r2SCAN+rVV10 gives TlSbO₃ in P6₃22 an electron affinity of an isolated layer of 2.50 eV, a monolayer thickness excluding van der Waals radii of 5.27 Å, a layer strain upon isolation from the bulk of -0.4 %, a repeat distance per layer in the bulk of 7.01 Å and a closest atomic contact between neighboring layers of 3.54 Å.
HSE06 predicts that an interstitial aluminum atom in rutile TiO₂ in P4₂/mnm has a (+3/+2) level relative to the valence band maximum of 3.14 eV and a (+3/+2) level's depth below the conduction band minimum of 0.26 eV.